ordered K0.5Rb0.5TlO (space group Cm) / GGA-PBEsol (remark: without LO-TO splitting) / ω_max(Γ) 357 cm^-1
GaAl2N3 (space group I4/mmm) / r²SCAN (remark: without LO-TO splitting) / ω_max(Γ) 745 cm^-1